Calculated properties

With r2SCAN meta-GGA, we obtain for BaNiIO$_6$ in P312 an effective mass of conduction electrons within the a–b plane of 3.9 m_0 and an effective mass of electrons along the crystallographic c axis of 7.8 m_0.

With r2SCAN meta-GGA, we obtain for Fr$_2$OsBrClF$_4$ in Fmm2 an effective mass of electrons along the crystallographic c axis of 12 m_0 and an electron effective mass along a of 48 m_0.

With r2SCAN+rVV10, we obtain for Cs$_4$ScPu$_3$S$_8$ in R$\bar{3}$m an effective mass of conduction electrons within the a–b plane of 6.8 m_0 and an effective mass of electrons along the crystallographic c axis of 43 m_0.

With r2SCAN+rVV10, we obtain for Ag2CdSiSe4 in I-42m an effective mass of conduction electrons within the a–b plane of 0.12 m_0 and an effective mass of electrons along the crystallographic c axis of 0.16 m_0.

With r2SCAN+rVV10, we obtain for Pb$_3$O$_2$(TeO$_3$) in Cmc2$_1$ an effective mass of electrons along the crystallographic c axis of 0.89 m_0, an electron effective mass along b of 1.1 m_0 and an electron effective mass along a of 2.1 m_0.

With r2SCAN+U, we obtain for CrTiF₅ in C2/m an effective mass of electrons along the crystallographic c axis of 3.6 m_0 and an electron effective mass along b of 16 m_0.

Calculations on Tl3Ho2TmSe6 in C2/m with r2SCAN+rVV10 yield an effective electron mass at 3° to the ab-plane normal of 0.81 m_0 and an effective mass of electrons in the plane perpendicular to that direction of 0.82 m_0.

Calculations on RbLaPtO3 in C2/m with r2SCAN meta-GGA yield an electron effective mass along b of 0.14 m_0 and an electron effective mass along a of 3.5 m_0.

With r2SCAN meta-GGA, we obtain for Sr$_3$Be$_2$O$_5$ in P2$_1$/c an electron m* at 19° relative to [10$\bar{1}$] of 0.33 m_0, an electron m* at 21° relative to [101] of 0.53 m_0 and an electron effective mass along b of 0.58 m_0.

With r2SCAN+rVV10, we obtain for C$_{16}$H$_{14}$Cl$_3$N$_3$O in P$\bar{1}$ an electron effective mass at 4° from the b axis of 2.2 m_0, an electron m* at 6° relative to [10$\bar{1}$] of 17 m_0 and an electron m* at 24° relative to [101] of 42 m_0.

Calculations on Rb$_3$La$_3$PuS$_8$ in R$\bar{3}$m with r2SCAN+rVV10 yield an effective mass of conduction electrons within the a–b plane of 12 m_0.

With r2SCAN+rVV10, we obtain for Cs$_3$HSe in Pmmn an electron effective mass along b of 0.79 m_0, an electron effective mass along a of 0.97 m_0 and an effective mass of electrons along the crystallographic c axis of 1.4 m_0.